Calculated properties

Task: estimate the DFT (r2SCAN) result for tetragonal Ca4PtAu2Pb (space group I4/mmm, No. 139).
Answer: calculated density 8.23 g cm⁻³, cohesion energy 3.72 eV per atom and DOS at E_F 0.564 per eV per atom

Task: estimate the r2SCAN+U+rVV10 fit to orders, Monte Carlo result for orthorhombic Fe2VO4 (space group Imma, No. 74) (transition: Curie).
Answer: Curie temperature T_C by total-energy mapping 384 K
When Fe2VO4 (spinel, Fd-3m) is measured, the Curie temperature is 440 K.

Task: estimate the r2SCAN+rVV10 result for trigonal Tm2Ge(TeO6)(TeO3)2 (space group P3, No. 143).
Answer: E_f -2.04 eV per atom

Task: estimate the r2SCAN+rVV10 result for triclinic AgTcF7 (space group P-1, No. 2).
Answer: max. atomic moment 0.98 μ_B and spontaneous magnetization 0.00 T

Task: estimate the hybrid DFT (HSE06) result for orthorhombic TiNbF8 (space group Cmmm, No. 65).
Answer: calculated smallest direct band-gap energy E_g,dir 1.97 eV and calculated density 3.42 g cm⁻³

Q: What does DFT (r2SCAN) give for cubic CsFeTiO4 (space group F-43m, No. 216)?
A: The volume per atom is 21.4 Å3/atom.

Task: estimate the DFT-PBE result for GdTeS (space group Cmce).
Answer: max. atomic moment 6.87 μ_B, spontaneous magnetization 0.00 T and magnetic energy difference ΔE = E_other − E_FM (lowest-energy other order) -4 meV per magnetic atom

Q: What does r2SCAN+rVV10 give for tetragonal ZnGeP2 (space group P-4m2, No. 115)?
A: The calculated density is 4.22 g cm⁻³ and the cohesion energy is 3.46 eV per atom.
When ZnGeP2 (chalcopyrite, I-42d) is measured, the density is 4.17 g/cm³.